First-principles data

At the DFT-PBEsol level, Rh₂CoAl₄ (P4/mmm) shows a bulk modulus of 167 GPa.
According to DFT-PBEsol, ordered Cd₀.₆Mg₀.₄S₀.₆Te₀.₄ (I4̄m2) has a bulk modulus of 50 GPa.
According to DFT-PBEsol, Al₄B₂As₅Sb (P3m1) (constrained to the Ga₄B₂As₅Sb lattice) has a bulk modulus of 81 GPa.
According to PET-OMat-S (machine-learned potential), Rh₇Cd (Fm3̄m) has a bulk modulus of 209 GPa.
According to GFN1-xTB (tight binding), TiNbS (P4/nmm) (remark: doubtful: it relaxed to a cell whose proportions differ from the given one's by over 8%) has a bulk modulus of 105 GPa.
According to DFT-r2SCAN, CrMnPt₄Al₂ (P4/mmm) (remark: not the ground state) has a bulk modulus of 194 GPa.
According to HSE12s, L12 CrPt₃ has a bulk modulus of 181 GPa.
At the PBEsol+D3(BJ) level, ordered Ba₀.₅Sr₀.₅O₂ (C2/m) shows a bulk modulus of 65 GPa.
At the DFT-PBEsol level, FeIr₂Al₄ (I4/mmm) shows a bulk modulus of 188 GPa.
At the DFT-PBEsol level, LuZrSbO6 (P312) shows a bulk modulus of 156 GPa.
According to DFT (LDA), double perovskite Ba₂ZnMoO₆ has a bulk modulus of 156 GPa.
According to DFT-PBEsol, NaGaS₂ (I4̄2d) has a bulk modulus of 36 GPa.
According to PET-MAD-S 1.6 (machine-learned potential), InGaAlAs₃ (I4mm) has a bulk modulus of 71 GPa.
According to PET-OMAD-S (machine-learned potential), BaCa3Mg4Bi4H4 (I4mm) has a bulk modulus of 36 GPa.
According to DFT-r2SCAN, Al3Ga (Pm-3m) has a bulk modulus of 83 GPa.
According to DFT-r2SCAN, Pb2ZrTaO6 (Fm-3m) has a bulk modulus of 185 GPa.
At the MACE-MPA-0 (machine-learned potential) level, CaF2-type platinum dialuminide shows a bulk modulus of 117 GPa.
According to MACE-MPA-0 (machine-learned potential), BaZnC₂O₆ (R3̄m) has a bulk modulus of 74 GPa.
According to SevenNet-0 (machine-learned potential), Pt₃CoCu₆Al₂ (Cm) has a bulk modulus of 155 GPa.
At the DFT-PBEsol level, NaIn₂Br₃ (C2/c) (C2 ordered phase, 56% dissimilar pairs) (remark: doubtful: it relaxed to a cell whose proportions differ from the given one's by over 8%) shows a bulk modulus of 17 GPa.
According to DFT-PBEsol, La₂FeIr₄Sn₃ (P4̄m2) (constrained to the La₂FeIr₄Ge₃ lattice) has a bulk modulus of 251 GPa.
At the HSEsol level, BaTa₇O₉ (P4/mmm) shows a bulk modulus of 253 GPa.
At the MACE-MPA-0 (machine-learned potential) level, Sc₂ZnCoGa₄ (Amm2) shows a bulk modulus of 94 GPa.
According to SevenNet-l3i5 (machine-learned potential), Ti₄Mn₃Pd (P4/mmm) has a bulk modulus of 146 GPa.
At the PET-OMat-S (machine-learned potential) level, ordered Al₀.₂In₀.₈Sb₀.₆As₀.₄ (R3m) shows a bulk modulus of 43 GPa.
According to PET-OMAD-S (machine-learned potential), Ta₅Nb₂ (I4/mmm) has a bulk modulus of 168 GPa.
At the DFT-r2SCAN level, TiRhCoGa (F-43m) (remark: not the ground state) shows a bulk modulus of 192 GPa.
At the r2SCAN+rVV10 level, ZrTaSnTe₆ (Cm) shows a bulk modulus of 29 GPa.
According to DFT-r2SCAN, K₄ThSe₄ (C2/m) has a bulk modulus of 20 GPa.
At the rVV10 level, Sn₂HgS₃ (I4/mmm) shows a bulk modulus of 57 GPa.
At the DFT-HSE06 level, Pt₂Ag₃ (I4/mmm) shows a bulk modulus of 144 GPa.
According to DFT-r2SCAN, ordered SrMg₀.₅Cd₁.₅ (Cm) (constrained to the Sr₂MgAl₃ lattice) has a bulk modulus of 48 GPa.